Calculated properties

amorphous InGaZnO4 (cooled at 3 K/ps), Ga atom (with a share of the trapped electrons; neighbours O at 1.93, 2.03, 2.03 and 2.07 Å; nearest metal Ga at 2.60 Å; 1.21 Å from the defect) at an O vacancy holding one H (charge -1; as H on metal; the missing O was bonded to 1 In, 1 Ga and 2 Zn; nearest metals Ga at 1.2 Å, Ga at 1.7 Å, Ga at 2.8 Å, Zn at 3.0 Å and In at 3.3 Å) | LAK ΔSCF on r2SCAN geometries (remark: not checked against measurements; a learned potential made the glass; it may ionize in a larger cell; metals trap two of the electrons, and in HSE06 such forms are almost never as stable as charge +1; without the cell's charged background, about 0.2 eV higher per unit of positive charge) | core-level Ga 2p binding-energy shift (relative to its element's mean in the defect-free film) -0.49 eV